reaction Ru(C2H5)Cp(CO)2* → Ru(C2H5)Cp(CO)* + CO* on Ru(0001) precovered with 5.0 C2H5 per nm², 1.59 nm² cell by harmonic transition-state theory on rev-vdW-DF2 (remark: this method missed its lab check on clean surfaces' barriers; the layer rearranges into a higher form than its reference, and a lower one may exist; the search may have missed a lower arrangement of the layer; any barrier to entering the layer is left out; may be too fast, as any rise to the separated fragments isn't counted) => log10 γ (reaction probability per gas-phase collision with the surface, no blocking by the layer, 300 °C) -3.7
gas-phase protolysis Sc(MeCp)3 + HI → Sc(MeCp)2I + MeCpH, MeCpH: 1-methylcyclopentadiene by PBE0-D3(BJ)//ωB97X-D3(BJ) (remark: the same calculation in ωB97M-V missed its lab check on activation energies) => H(TS) − H(separated reactants) at 298 K on the singlet (S = 0) surface -10.3 kJ mol⁻¹